Calculated properties

We ran r2SCAN on tetragonal YMg₂SnN (P4/mmm, #123) and found that its density of electronic states at ε_F is 0.043 per eV per atom. When V2WRu (P4/mmm) is calculated with r2SCAN, the V 3d electron count per atom (filled states) is 3.8, the centre of gravity of the occupied V 3d states with respect to the Fermi energy is -2.42 eV, the W 5d electron count per atom (filled states) is 5.1, the centre of gravity of the occupied W 5d states with respect to the Fermi energy is -2.72 eV, the Ru 4d electron count per atom (filled states) is 7.3 and the centre of gravity of the occupied Ru 4d states with respect to the Fermi energy is -3.34 eV. We ran r2SCAN on tetragonal SrPdGe₃ (I4mm, #107) and found that its 450 nm reflectance is 51 %, its 550 nm reflectance is 47 %, its 633 nm reflectance is 51 % and its 650 nm reflectance is 51 %. When hexagonal BaSnSb (P6̄m2, #187) is calculated with r2SCAN+rVV10, the Sb 5s electron count per atom (filled states) is 1.7, the centre of gravity of the occupied Sb 5s states with respect to the Fermi energy is -9.34 eV, the Sb 5p electron count per atom (filled states) is 3.8 and the centre of gravity of the occupied Sb 5p states with respect to the Fermi energy is -2.76 eV. When monoclinic PdAu₃Ga₃ (C2/m, #12) is calculated with r2SCAN, the optical dielectric constant (real part, 633 nm) is -11 and the imaginary relative permittivity (2nk) at 633 nm is 24. When tetragonal Hf₂CuSb₃ (P4̄m2, #115) is calculated with r2SCAN (remark: metallic, and in good metals electrons carry most of the heat), the ratio of bulk to shear moduli (K/G) is 2.02, the speed of sound (longitudinal) is 4.10 km s⁻¹, the shear sound velocity is 2.24 km s⁻¹, the Debye sound velocity v_D is 2.50 km s⁻¹, the Debye characteristic temperature is 267 K and the theoretical minimum κ_L is 0.61 W m-1 K-1. We ran r2SCAN on Ta4InAlC2 (P-6m2) and found that its nearest-neighbour Ta–C distance is 2.18 Å, its nearest-neighbour Ta–Al distance is 2.85 Å and its nearest-neighbour Ta–In distance is 3.02 Å. We ran r2SCAN on tetragonal La₂MgZn₃Ga₄ (P4̄m2, #115) and found that its width of the hyperbolic frequency range is 0.00 eV and its mean interband ε″ (800–2500 nm) is 31.